Simulation summary

We ran HSE on Sc on Hf's site next to Sr on Hf's site in HfZrO4 (space group Pc) (polar orthorhombic phase, Hf and Zr in alternate (001) planes, charge 0, spin 1/2, about C1 symmetry, nucleus: Sr with 8 O at 2.32 to 3.12 Å, part of the defect, 2.32 Å from the atom with the most spin) (remark: a lower, rearranged state exists; the isotropic part lacks core polarization) and found that its ⁸⁷Sr principal hyperfine coupling constant of smallest magnitude is -12.2 MHz, its ⁸⁷Sr hyperfine principal value A_2 (ordered by magnitude) is -12.2 MHz and its principal HFCC A(⁸⁷Sr), greatest in magnitude is -34.7 MHz.